First-principles data

a shorted capacitor of polar (Pca21) Hf0.5Zr0.5O2 (001) between Ti-ended TiN(111) electrodes, 8 cation planes thick, ordered alloy, rock-salt TiN strained to fit the film, abrupt single-domain model, polarization counted from cubic fluorite, with Ta in place of all the outermost cations and 1/2 O added for each outermost cation at its top interface, polarized away from the top interface by r²SCAN+rVV10 (remark: not checked against measurements; the film became distorted at an interface) → out-of-plane electric field in the film (negative if it opposes the polarization) -5.3 MV/cm
wurtzite-phase AlN (0001) layer between two grounded Ti-terminated TiN (111) contacts, 8 cation planes thick, rock-salt TiN strained to fit the film, abrupt single-domain model, with 2/3 N added for each outermost cation at its top interface, polarized away from the top interface by PBEsol on r²SCAN+rVV10 geometries (remark: not checked against measurements; an electrode reconstructed) → out-of-plane electric field in the film (negative if it opposes the polarization) -3.3 MV/cm
shorted MIM capacitor with a wurtzite Al₀.₆₇Sc₀.₃₃N(0001) dielectric and Mo(110) electrodes, 8 cation planes thick, ordered alloy with zigzag chains of the rarer cation, bcc Mo strained to fit the film, abrupt single-domain model, with W in place of the metal of the electrode's first plane at its top interface, polarized toward the top interface by PBEsol on r²SCAN+rVV10 geometries (remark: not checked against measurements) → out-of-plane electric field in the film (negative if it opposes the polarization) 2.2 MV/cm
wurtzite-phase Al₀.₆₇Sc₀.₃₃N (0001) layer between two grounded Ti-terminated TiN (111) contacts, 8 cation planes thick, ordered alloy with zigzag chains of the rarer cation, rock-salt TiN strained to fit the film, single domain, with 1/3 F added for each outermost cation at its top interface, polarized away from the top interface by r²SCAN+rVV10 (remark: not checked against measurements; the electrode is strained by up to 5.6%; an interface reacted; a band edge is near the Fermi level in r2SCAN+rVV10, so carriers may spill into the film) → out-of-plane electric field in the film (negative if it opposes the polarization) 8.6 MV/cm
a shorted capacitor of polar (Pca21) HfO2 (001) between Ti-ended TiN(111) electrodes, 8 cation planes thick, rock-salt TiN strained to fit the film, abrupt single-domain model, polarization counted from cubic fluorite by r²SCAN+rVV10 (remark: not checked against measurements) → out-of-plane electric field in the film (negative if it opposes the polarization) 0.7 MV/cm
a shorted capacitor of wurtzite ZnO (0001) between Ag(111) electrodes, 8 cation planes thick, fcc Ag strained to fit the film, abrupt single-domain model by RPBE on r²SCAN+rVV10 geometries (remark: not checked against measurements; sensitive to the k-mesh; a band edge is near the Fermi level in r2SCAN+rVV10, so carriers may spill into the film) → out-of-plane electric field in the film (negative if it opposes the polarization) -1.7 MV/cm
short-circuited Mo(111)/Hf₀.₅Zr₀.₅O₂(001)/Mo(111) capacitor with a polar Pca2_1 film, 8-cation-layer monodomain ordered-alloy film, abrupt interfaces, body-centered cubic molybdenum strained to match, cubic fluorite as the polarization reference by TASK on r²SCAN+rVV10 geometries (remark: not checked against measurements; the electrode is strained by up to 6.3%; an electrode reconstructed) → out-of-plane electric field in the film (negative if it opposes the polarization) 7.0 MV/cm
tetragonal P4mm PbTiO₃(001) ferroelectric capacitor with Pt(001) electrodes under short-circuit boundary conditions, 17 cation planes thick, ending in TiO2, fcc Pt strained to fit the film, abrupt single-domain model, with Al in place of all the outermost cations at its top interface, polarized toward the top interface, reached by spontaneous reversal from the opposite polarity by LDA on r²SCAN+rVV10 geometries (remark: not checked against measurements; carriers spilled into the film in r2SCAN+rVV10, so barriers and fields reflect a pinned band edge, not the interface) → out-of-plane electric field in the film (negative if it opposes the polarization) -1.9 MV/cm
short-circuited W(110)/ZrO₂(001)/W(110) capacitor with a polar Pca2_1 film, 8 cation planes thick, bcc W strained to fit the film, abrupt single-domain model, polarization counted from cubic fluorite, with 1/2 O added and 1/2 H added for each outermost cation at its top interface, polarized toward the top interface by LDA on r²SCAN+rVV10 geometries (remark: not checked against measurements) → out-of-plane electric field in the film (negative if it opposes the polarization) -1.0 MV/cm
shorted MIM capacitor with a wurtzite Al₀.₇₅Y₀.₂₅N(0001) dielectric and Mo(110) electrodes, 8 layers of cations, ordered alloy, minority-cation zigzag chains, bcc Mo electrode at the film's in-plane lattice constant, monodomain by TASK on r²SCAN+rVV10 geometries (remark: not checked against measurements; the electrode is strained by up to 5.1%; an interface reacted) → out-of-plane electric field in the film (negative if it opposes the polarization) 4.3 MV/cm
a shorted capacitor of tetragonal (P4mm) BaTiO3 (001) between Pt(001) electrodes, 17 cation planes thick, ending in BaO, at -3% biaxial strain, fcc Pt strained to fit the film, abrupt single-domain model by RPBE on r²SCAN+rVV10 geometries (remark: not checked against measurements) → out-of-plane electric field in the film (negative if it opposes the polarization) 0.8 MV/cm
short-circuited Ir(111)/HfO₂(001)/Ir(111) capacitor with a polar Pca2_1 film, film: 8 cation layers, single domain, electrodes: FCC Ir strained to film, interfaces: abrupt, polarization reference: cubic fluorite by RPBE on r²SCAN+rVV10 geometries (remark: not checked against measurements; the electrode is strained by up to 6.4%) → out-of-plane electric field in the film (negative if it opposes the polarization) 1.8 MV/cm
(001)-oriented polar orthorhombic Hf₀.₅Zr₀.₅O₂ film (space group Pca2_1) between two short-circuited RuAl(110) electrodes, 8 cation planes thick, ordered alloy, CsCl-type RuAl strained to fit the film, abrupt single-domain model, polarization counted from cubic fluorite, with 1/2 O added and 1/2 H added for each outermost cation at its top interface, polarized toward the top interface by r²SCAN+rVV10 (remark: not checked against measurements) → out-of-plane electric field in the film (negative if it opposes the polarization) 1.2 MV/cm
MFM capacitor at V = 0 (film: Pca21 HfO₂ (001), both electrodes: VN (111) with N termination), monodomain film of 8 cation layers, rocksalt VN electrodes strained to the film lattice, sharp interfaces, P relative to cubic fluorite by PBEsol on r²SCAN+rVV10 geometries (remark: not checked against measurements; an electrode reconstructed) → out-of-plane electric field in the film (negative if it opposes the polarization) 11.2 MV/cm
short-circuited Ta(110)/HfO₂(001)/Ta(110) capacitor with a polar Pca2_1 film, 8 cation layers thick, bcc Ta strained to match the film, single domain with abrupt interfaces, polarization relative to cubic fluorite by TASK on r²SCAN+rVV10 geometries (remark: not checked against measurements) → out-of-plane electric field in the film (negative if it opposes the polarization) 4.1 MV/cm
MFM capacitor at V = 0 (film: Pca21 Hf₀.₅Zr₀.₅O₂ (001), both electrodes: RuO₂ (100) with O termination), 8 cation planes thick, ordered alloy, rutile RuO2 strained to fit the film, abrupt single-domain model, polarization counted from cubic fluorite, with 1/2 O added for each outermost cation at its top interface, polarized toward the top interface by PBEsol on r²SCAN+rVV10 geometries (remark: not checked against measurements) → out-of-plane electric field in the film (negative if it opposes the polarization) 2.5 MV/cm